Simulation summary

BH3* → BH2* + H* on Mo(321) precovered with 7.2 Br/nm², cell cross-section 1.11 nm^2 by rev-vdW-DF2 → B-H distance in the transition state (breaking bond) 1.76 Å, magnitude of the transition state's imaginary frequency (rigid slab) 486 cm-1, net Bader charge on the adsorbate in the transition state -0.86 e, zero-point correction to the forward barrier -0.05 eV
loss of one H atom from adsorbed BH2 to the Rh(100) surface, leaving BH* and H* by rev-vdW-DF2 → B-H distance in the transition state (breaking bond) 1.83 Å, magnitude of the transition state's imaginary frequency (rigid slab) 436 cm-1, net Bader charge on the adsorbate in the transition state 0.11 e, zero-point correction to the forward barrier 0.00 eV